Computed values

| compound | symmetry | system | method | remark | result | measured |
|---|---|---|---|---|---|---|
| In6PAs5 | #146 | - | DFT (PBEsol) | - | volume 28 Å³ per atom | - |
| carbon dioxide | #64 | - | r²SCAN+rVV10 | - | onset of strong absorption (10 per μm) 8.325 eV; reflectance at 589 nm 4.959 %; refractive index at 589 nm 1.573; extinction coefficient at 589 nm 0.000; refractive index at 193 nm 1.806; extinction coefficient at 193 nm 0.000 | CO2 (solid, Pa-3): refractive index = 1.41 (at 589 nm) |
| YSb2O4Cl | P4/mmm | - | DFT (PBEsol) | - | computed band gap 0.7 eV | - |
| Zr2VS4Se2 | #156 | at 6 GPa | optPBE-vdW | - | net magnetic moment 0.1 μB per atom | - |
| HfFeRhTl | F-43m | - | DFT (PBEsol) | - | density of states within about 0.2 eV of the Fermi level 0.299 states/eV per atom; mean Fermi velocity 2.768 10⁵ m/s; shear modulus (Hill average) 81.00 GPa; Young's modulus (Hill average) 212.5 GPa; elastic constant C11 269.9 GPa; elastic constant C12 147.4 GPa | - |
| CaSn2Te3 | #164 | biaxial ε∥ = +1%, (0001) plane | PET-OMat-S (machine-learned potential) | - | volume 34 Å³ per atom | - |
| TiCo4Pt3 | I4/mmm | at 9 GPa | DFT-LDA | - | net magnetic moment 0.6 μB per atom | - |
| NbW5Mo2 | #139 | - | optB88-vdW | - | density of states within about 0.4 eV of the Fermi level 0.476 states/eV per atom | - |
| LuAlH6 | R-3m | - | HSE06 hybrid DFT | - | mean electron effective mass 0.28 electron masses | - |
| LaAsO3 | #160 | - | DFT-LDA | doubtful: it relaxed to a cell whose proportions differ from the given one's by over 8% | elastic Debye temperature 205.4 K | - |
| Pt3Pd4Cu | #139 | at 15 GPa | rVV10 | - | volume 14 Å³ per atom | - |
| In5BAs4Sb2 | #156 | - | DFT (PBEsol) | - | formation energy 0.1 eV per atom | - |
| uranium trisilicide | #221 | - | rVV10 | - | bulk modulus 123 GPa | - |
| Nd2BiO2 | #139 | - | DFT (PBEsol) | - | computed band gap 0.0 eV | - |
| SrAu3Sn | #129 | - | HSE06 hybrid DFT | - | computed band gap 0.0 eV | - |
| Pt2Ni2CoRu3 | #107 | - | DFT (PBEsol) | - | formation energy 0.0 eV per atom | - |
| Hf3Ni4 | #139 | - | r2SCAN meta-GGA | - | density of states within about 0.2 eV of the Fermi level 0.886 states/eV per atom | - |
| Cd4SnSiO8 | #10 | at 4.5 GPa | DFT (PBEsol) | doubtful | hole mass (harmonic mean over directions) 4.839 m_e | - |
| Cu2GaVS4 | I-4 | - | PBEsol+DMFT | - | largest lasting moment of a d shell in the paramagnet 2.068 μB; largest instantaneous moment of a d shell 2.378 μB | - |
| MgAu2Ga | Fm-3m | +2.4% biaxial strain in the (001) plane | DFT (PBEsol) | doubtful: the k-mesh, or the interpolation on it, may be too coarse | energy relative to the unstrained cell -0.904 meV/atom; mean in-plane stress, positive in tension 0.133 GPa | - |
| Te2Se | #160 | - | HSE06+D3 | - | computed band gap 0.8 eV | - |
| Zr4PSe5 | #12 | - | PET-OMat-S (machine-learned potential) | - | volume 23 Å³ per atom | - |
| SrNiPdSi | P63mc | - | PET-OMat-S (machine-learned potential) | - | formation energy -0.6 eV per atom | - |
| AuCd2GaS4 | #121 | constrained to the AgCd2GaS4 lattice | HSE06 hybrid DFT | - | computed band gap 1.4 eV | - |
| W2Mo2CrC5 | Cm | - | PET-OMat-S (machine-learned potential) | - | transverse speed of sound in a polycrystal 4.622 km/s; elastic Debye temperature 704.8 K | - |
| ZnTiH6 | #225 | - | DFT (PBEsol) | - | volume 11 Å³ per atom | - |
| Ga7P4Sb3 | #160 | - | TPSS | - | computed band gap 0.0 eV | - |
| Cu2SnSiP4 | #39 | - | DFT (PBEsol) | - | density of states within about 0.4 eV of the Fermi level 0.392 states/eV per atom; energy relative to the I-4 order 19.55 meV/atom | - |
| PbSbSe2I | C2/m | at 6 GPa | HSE06 hybrid DFT | - | computed smallest direct gap 1.461 eV | - |
| Al4As3Sb | R3m | +2% uniaxial strain along [0001], other dimensions held | HSE06 hybrid DFT | - | computed band gap 1.2 eV | - |
| C4H9N7 | #11 | at 8 GPa | r²SCAN+D3(BJ) | doubtful | hole mass (harmonic mean over directions) 4.320 m_e | - |
| HfCr2AlC2 | #194 | - | PET-OMat-S (machine-learned potential) | - | shear modulus (Hill average) 110.3 GPa; Young's modulus (Hill average) 266.6 GPa; elastic constant C11 307.5 GPa; elastic constant C12 97.05 GPa; elastic constant C13 77.90 GPa; elastic constant C33 259.7 GPa | - |